Computed values

Formula  System  Functional  Remark  Result
amorphous SiO2 with 4.1 OH per nm², carrying the product of O-H* + WCl5 → O-WCl4* + HCl  reaction WCl4* + H2 → WHCl3* + HCl, 1.45 nm² cell, gas at 10 Pa  transition-state theory on r2SCAN+rVV10  not checked against measurements; one patch of a glass that a learned potential made; the precursor's own reaction is doubtful; the slab has a lower form  Arrhenius desorption energy E_des of the gaseous product, T = 250 °C 0.39 eV; log10(ν_des / s⁻¹) of the gaseous product at 250 °C 15.3; decadic logarithm of the rate constant for release of the gaseous product from the surface in s⁻¹ at 250 °C 11.5
amorphous HfO2 with 6.7 OH per nm²  reaction C8H18O3P* + H2O → OctPO3H2 + OH* at a full inhibitor layer of octylphosphonic acid (bound by OctPO3H2 + OH* → PC8H17O3* + H* + H2O; 5.0 per nm²), 1.19 nm² cell, gas at 10 Pa  transition-state theory on HSE06-D3(BJ)//r2SCAN+rVV10  r2SCAN+rVV10 missed its lab check on layers' densities and losses; one patch of a glass that a learned potential made; other bonds change too; with estimated vibrations  Arrhenius desorption energy E_des of the gaseous product, T = 250 °C 1.36 eV; decadic logarithm of the rate constant for release of the gaseous product from the surface in s⁻¹ at 250 °C 9.3